DFT results

Compound  Symmetry  Functional  Result
K$_{2}$BaSbF  P4/mmm, tetragonal  r2SCAN+rVV10  field gradient Vzz (F) 1.85 ×10²¹ V/m²; field gradient's asymmetry (F) 0.00
Ge(SO4)2·2H2O  P21/c  r2SCAN+rVV10  formation energy -1.37 eV/atom